{"formula": "Pd4Cu3Al intermetallic", "sg": "I4/mmm", "xc": "r2SCAN meta-GGA", "plasma frequency [eV]": 5.35, "rms Fermi velocity [×10⁵ m/s]": 7.99, "resistivity times mean free path [×10⁻¹⁶ Ω m²]": 14.8, "lowest plasma frequency [eV]": 5.23, "highest plasma frequency [eV]": 5.41, "resistivity times mean free path along best axis [×10⁻¹⁶ Ω m²]": 14.2}
{"formula": "MnAuAl2 intermetallic", "sg": "P4/mmm", "xc": "r2SCAN meta-GGA", "plasma frequency [eV]": 6.36, "rms Fermi velocity [×10⁵ m/s]": 8.22, "resistivity times mean free path [×10⁻¹⁶ Ω m²]": 11.0, "lowest plasma frequency [eV]": 6.10, "highest plasma frequency [eV]": 6.84, "resistivity times mean free path along best axis [×10⁻¹⁶ Ω m²]": 9.72}
{"formula": "MnCu6Au5 intermetallic", "sg": "Immm", "xc": "r2SCAN meta-GGA", "plasma frequency [eV]": 6.55, "rms Fermi velocity [×10⁵ m/s]": 8.47, "resistivity times mean free path [×10⁻¹⁶ Ω m²]": 10.6, "lowest plasma frequency [eV]": 6.43, "highest plasma frequency [eV]": 6.74, "resistivity times mean free path along best axis [×10⁻¹⁶ Ω m²]": 10.4}
{"formula": "Th2ScNi2 intermetallic", "sg": "P4/mbm", "xc": "r2SCAN meta-GGA", "plasma frequency [eV]": 3.45, "rms Fermi velocity [×10⁵ m/s]": 3.44, "resistivity times mean free path [×10⁻¹⁶ Ω m²]": 15.4, "lowest plasma frequency [eV]": 2.99, "highest plasma frequency [eV]": 4.21, "resistivity times mean free path along best axis [×10⁻¹⁶ Ω m²]": 11.0}
{"formula": "V6ZnGa2", "sg": "P-1", "xc": "r2SCAN meta-GGA", "plasma frequency [eV]": 2.05, "rms Fermi velocity [×10⁵ m/s]": 2.06, "resistivity times mean free path [×10⁻¹⁶ Ω m²]": 25.6, "lowest plasma frequency [eV]": 1.58, "highest plasma frequency [eV]": 2.42, "resistivity times mean free path along best axis [×10⁻¹⁶ Ω m²]": 18.9}
{"formula": "ordered Sr0.5Ca0.5Ag5", "sg": "Pmmm", "xc": "r2SCAN meta-GGA", "plasma frequency [eV]": 6.24, "rms Fermi velocity [×10⁵ m/s]": 9.64, "resistivity times mean free path [×10⁻¹⁶ Ω m²]": 12.7, "lowest plasma frequency [eV]": 5.35, "highest plasma frequency [eV]": 7.70, "resistivity times mean free path along best axis [×10⁻¹⁶ Ω m²]": 9.01}
{"formula": "MgNiSn3 intermetallic", "sg": "Cmmm", "xc": "r2SCAN meta-GGA", "plasma frequency [eV]": 4.63, "rms Fermi velocity [×10⁵ m/s]": 7.64, "resistivity times mean free path [×10⁻¹⁶ Ω m²]": 18.6, "lowest plasma frequency [eV]": 3.16, "highest plasma frequency [eV]": 5.50, "resistivity times mean free path along best axis [×10⁻¹⁶ Ω m²]": 13.9}
{"formula": "Ba3PdSn3", "sg": "C2/m", "xc": "r2SCAN meta-GGA", "plasma frequency [eV]": 1.86, "rms Fermi velocity [×10⁵ m/s]": 4.32, "resistivity times mean free path [×10⁻¹⁶ Ω m²]": 62.2, "lowest plasma frequency [eV]": 0.96, "highest plasma frequency [eV]": 2.82, "resistivity times mean free path along best axis [×10⁻¹⁶ Ω m²]": 27.3}
{"formula": "ZrNiAu", "sg": "I4mm", "xc": "r2SCAN meta-GGA", "plasma frequency [eV]": 4.33, "rms Fermi velocity [×10⁵ m/s]": 5.59, "resistivity times mean free path [×10⁻¹⁶ Ω m²]": 15.0, "lowest plasma frequency [eV]": 3.88, "highest plasma frequency [eV]": 4.54, "resistivity times mean free path along best axis [×10⁻¹⁶ Ω m²]": 14.2}
{"formula": "Zn5Ga2 intermetallic", "sg": "Ibam", "xc": "r2SCAN meta-GGA", "plasma frequency [eV]": 7.63, "rms Fermi velocity [×10⁵ m/s]": 11.6, "resistivity times mean free path [×10⁻¹⁶ Ω m²]": 10.4, "lowest plasma frequency [eV]": 7.06, "highest plasma frequency [eV]": 8.33, "resistivity times mean free path along best axis [×10⁻¹⁶ Ω m²]": 8.78}
{"formula": "V3SiC", "sg": "Cmcm", "xc": "r2SCAN meta-GGA", "plasma frequency [eV]": 3.14, "rms Fermi velocity [×10⁵ m/s]": 2.73, "resistivity times mean free path [×10⁻¹⁶ Ω m²]": 15.2, "lowest plasma frequency [eV]": 2.43, "highest plasma frequency [eV]": 4.18, "resistivity times mean free path along best axis [×10⁻¹⁶ Ω m²]": 9.13}
{"formula": "TiNiPd3 intermetallic", "sg": "C2/m", "xc": "r2SCAN meta-GGA", "plasma frequency [eV]": 3.41, "rms Fermi velocity [×10⁵ m/s]": 3.46, "resistivity times mean free path [×10⁻¹⁶ Ω m²]": 16.4, "lowest plasma frequency [eV]": 3.01, "highest plasma frequency [eV]": 3.86, "resistivity times mean free path along best axis [×10⁻¹⁶ Ω m²]": 13.6}